DFT results

formula; symmetry; case; theory; remark; result
ordered Hf0.5Zr0.5O2; Pc; (Sc_{Hf}–Y_{Hf}) defect complex, ordered alloy, lowest-energy configuration for each charge state; r2SCAN meta-GGA; "the pair may not be bound; not checked against measurements"; "trace of the relaxation volume tensor for q = -2, EF at the VBM 8.7 Å^3; relaxation volume in charge state -2 with the Fermi level at the conduction band minimum 4.6 Å^3; formation energy shift per percent of tensile biaxial (001) strain, q = -2, at EF = EV -131 meV/%; ∂E_form/∂ε for [100] uniaxial loading with free lateral relaxation, tensile strain positive, charge -2, Fermi energy at the VBM 9 meV/%"
α-quartz SiO2; -; (C_{Si}–Hf_{Si}) defect complex, most stable geometry for each charge state; HSE06 hybrid DFT; not checked against measurements; "trace of the relaxation volume tensor for q = +1, EF at the VBM 15.6 Å^3; relaxation volume in charge state +1 with the Fermi level at the conduction band minimum 32.5 Å^3"
IrSi; Pnma; He migration by the interstitial mechanism, on the way He takes a site of Si and pushes that atom out, at the highest saddle for diffusion in three dimensions, He next to 2 Si and 4 Ir, host Si displaced off the lattice sites; r2SCAN meta-GGA; rough, from a coarse k-mesh; defect relaxation volume 9.7 Å^3
diamond cubic Si; Fd-3m; (Al_{Si}–Pt_{Si}) defect complex, most stable geometry for each charge state; DD-r2SCAN; the spin is unsure; "trace of the relaxation volume tensor for q = -1, EF at the VBM 2.2 Å^3; relaxation volume in charge state -1 with the Fermi level at the conduction band minimum 4.9 Å^3; (dE_f/dε_∥)_min over orientations, (001) biaxial strain, tension positive, q = -1, EF = E_VBM -94 meV/%; maximum dE_f/dε over defect orientations for biaxial tensile strain in the (001) plane, q = -1, EF at the VBM 22 meV/%; lowest slope of formation energy vs. tensile strain among defect orientations, uniaxial stress along [110], charge -1, Fermi level at the valence band maximum -141 meV/%; max ∂E_form/∂ε for [110] uniaxial stress, tension positive, maximum taken over orientations, charge state q = -1, εF = VBM 53 meV/%"